Computed values

## ordered Mg0.5Cd0.5Te (space group P-4m2), neutral tellurium vacancy defect, Te-rich conditions
r²SCAN+rVV10 results
defect formation energy: 3.20 eV

## strontium cadmium oxide (SrCdO2) (space group Pnma), neutral cadmium vacancy defect, Cd-rich conditions
r2SCAN results
defect formation energy: 3.98 eV

## Gd2BaSi3O10 (space group P21/m), neutral silicon vacancy defect, Si-rich conditions
r2SCAN results
defect formation energy: 12.28 eV

## Nb3Ge2 (space group P4/mbm), neutral Nb vacancy, Nb-rich
r2SCAN results
defect formation energy: 1.66 eV

## titanium oxide (Ti3O5) (space group Cmcm), neutral oxygen vacancy defect, O-rich conditions
r2SCAN results
defect formation energy: 5.65 eV

## Ba2LaInSe5 (space group Cmc21), neutral Se vacancy, Se-rich
r²SCAN+rVV10 results
defect formation energy: 2.09 eV

## Ti3AlC2 (space group P63/mmc), neutral C vacancy, C-rich
PBEsol results
defect formation energy: 2.57 eV

## ordered CdTe0.2S0.8 (space group I-4m2), neutral sulfur vacancy defect, S-rich conditions
r²SCAN+rVV10 results
defect formation energy: 2.91 eV

## PbTeO3 (space group P21/m), neutral oxygen vacancy defect, O-rich conditions
r²SCAN+rVV10 results
defect formation energy: 2.53 eV

## ZnInAsTe (space group R3m), neutral In vacancy, In-rich
r²SCAN+rVV10 results
defect formation energy: 3.84 eV

## zirconium tin telluride (ZrSnTe4) (space group Cmc21), neutral tin vacancy defect, Sn-rich conditions
r2SCAN results
defect formation energy: 1.50 eV

## ordered ZnSe0.5S0.5 (space group R3m), neutral selenium vacancy defect, Se-rich conditions
HSE06 results
defect formation energy: 3.55 eV

## intermetallic K3Au3Tl2 (space group Cmcm), neutral potassium vacancy defect, K-rich conditions
r2SCAN results
defect formation energy: 1.13 eV

## Fe2TeO6 (space group P42/mnm), neutral oxygen vacancy defect, O-rich conditions
r2SCAN results
defect formation energy: 2.50 eV

## strontium copper indium nitride (Sr8Cu3In4N5) (space group Immm), neutral nitrogen vacancy defect, N-rich conditions
r2SCAN results
defect formation energy: 2.39 eV

## Er2GeS (space group R-3m), neutral S vacancy, S-rich
r2SCAN results
defect formation energy: 5.25 eV

## ordered ZnTe0.8Se0.2 (space group P3m1), neutral selenium vacancy defect, Se-rich conditions
r²SCAN+rVV10 results
defect formation energy: 3.66 eV

## ordered Ga0.5Al0.5Sb (space group P-4m2), neutral gallium vacancy defect, Ga-rich conditions
r2SCAN results
defect formation energy: 2.82 eV

## Rb2Pb2O3 (space group I213), neutral Pb vacancy, Pb-rich
r2SCAN results
defect formation energy: 3.82 eV

## defect chalcopyrite Al2CdSe4, neutral cadmium vacancy defect, Cd-rich conditions
r²SCAN+rVV10 results
defect formation energy: 3.74 eV

## La3Nb8O24 (space group Pmm2), neutral O vacancy, O-rich
r2SCAN results
defect formation energy: 4.85 eV

## ordered Mg0.5Hg0.5S (space group P-4m2), neutral sulfur vacancy defect, S-rich conditions
HSE06 results
defect formation energy: 2.42 eV

## intermetallic TbPt2In (space group P63/mmc), neutral platinum vacancy defect, Pt-rich conditions
r2SCAN results
defect formation energy: 1.76 eV

## chalcopyrite AlAgSe2, neutral aluminum vacancy defect, Al-rich conditions
r2SCAN results
defect formation energy: 4.97 eV

## calcium titanium iridium oxide (Ca2TiIrO6) (space group P21/c), neutral oxygen vacancy defect, O-rich conditions
r2SCAN results
defect formation energy: 3.51 eV

## AgSbTe (space group Pnma), neutral antimony vacancy defect, Sb-rich conditions
r²SCAN+rVV10 results
defect formation energy: 1.16 eV

## RbInTe (space group P63mc), neutral In vacancy, In-rich
r²SCAN+rVV10 results
defect formation energy: 0.68 eV

## Cs2Cu2ThS4 (space group C2/m), neutral Cu vacancy, Cu-rich
r2SCAN results
defect formation energy: 0.72 eV

## Y2InN (space group P63/mmc), neutral In vacancy, In-rich
r2SCAN results
defect formation energy: 2.11 eV

## Zn2SiSe4 (space group I-4), neutral Se vacancy, Se-rich
r2SCAN results
defect formation energy: 2.90 eV

## intermetallic BaIrZn3 (space group Imma), neutral zinc vacancy defect, Zn-rich conditions
r2SCAN results
defect formation energy: 1.66 eV

## ordered CuGa0.5Al0.5S2 (space group I-4), neutral aluminum vacancy defect, Al-rich conditions
r2SCAN results
defect formation energy: 4.52 eV